near-interfacial V_Si center in a Si₂N₂O-on-Si(001) stack, 5.0 Å into the Si from interface 2, at a site bonded to 4 Si by HISS (remark: one site in one model; a nearby site is lower; a lower state of another sort isn't counted; the carrier is trapped on other atoms nearby; the same calculation in HSE06 missed its lab check) → effective correlation energy U (negative for negative-U behavior), charge state -1 0.60 eV
α-Al₂O₃ (R-3c), C incorporated on the Al sublattice adjacent to Zn incorporated on the Al sublattice (CAl–ZnAl), charge -1, spin 1/2, about C1 symmetry, nucleus: O with 1 C at 1.36 Å, 1 Zn at 2.02 Å and 2 Al at 2.06 to 2.15 Å, 1.36 Å from the atom with the most spin by r²SCAN on HSE06 geometries → nuclear quadrupole coupling constant of ¹⁷O -9.14 MHz, local spin population from Voronoi analysis 0.068 electrons
gaseous MgCp(SiMe3), name: (cyclopentadienyl)(trimethylsilyl)magnesium by binary-encounter-Bethe (BEB) theory on Hartree-Fock orbitals with an ωB97M-V threshold (remark: this method missed its lab check) → total electron-impact ionization cross section at the peak 26.1 Å²
amorphous In-Ga-O with In:Ga = 3:1, O atom (bonded to 3 In; 2.81 Å from the defect) at interstitial H (charge +1; as a hydroxyl; nearest metals Ga at 2.4 Å, In at 2.6 Å, In at 2.7 Å, In at 2.9 Å and In at 3.1 Å) by r²SCAN (remark: not checked against measurements; a learned potential made the glass; without the cell's charged background, about 0.2 eV higher per unit of positive charge; with the core hole its sign may differ) → initial-state O 1s core-level shift (CLS) from the mean O binding energy in the defect-free film -0.48 eV, defect-induced initial-state shift in the O 1s binding energy of the same atom -0.02 eV
reaction tmm* → CH2C(CH)CH2* + H* on Al/Cu-terminated η2-CuAl(001) (axes b < c < a), tmm: trimethylenemethane by RPBE//rev-vdW-DF2 → activation energy from the adsorbed reactant 2.03 eV
amorphous In-Ga-Zn-O (In:Ga:Zn = 1:4:1), O atom (neighbours Ga at 1.87 Å (which has 4 O), Ga at 1.94 Å (6 O), Zn at 1.95 Å (4 O), Zn at 2.39 Å (5 O)), defect-free quenched configuration #8 by HSE06 ΔSCF on r²SCAN geometries (remark: not checked against measurements; a learned potential made the glass) → oxygen 1s core-level binding energy minus its mean value in the film without defects -0.41 eV
interfacial Cu in the Ir(111)/N-TaN(0001) coincidence interface (N-terminated TaN, WC structure type), one solute per 1.02 nm² of interface, lattice-matched at 16:13 surface cells with a 13.9° twist, mismatch strain of 2.7% and 2.7% taken up by TaN by r²SCAN (remark: this method missed its lab check; an idealized interface, with no sites tried inside the TaN; the fracture surfaces are metastable) → Rice-Wang change in work of separation per solute atom, solute on the Ir fracture surface (negative if embrittling) -1.13 eV, W_sep(segregated) − W_sep(clean), solute on the Ir free surface -0.18 J m⁻²
monoclinic HfO2 (P21/c), Sr on Hf's site next to W on Hf's site, charge -2, spin 1, about C1 symmetry, nucleus: Hf with 7 O at 1.95 to 2.35 Å, 3.43 Å from the atom with the most spin by HSE (remark: hardly checked against measurements for such a metal; the isotropic part lacks core polarization) → isotropic hyperfine coupling constant of ¹⁷⁷Hf 4.50 MHz, dipolar ¹⁷⁷Hf hyperfine coupling constant T (A∥ = a_iso + 2T) 0.47 MHz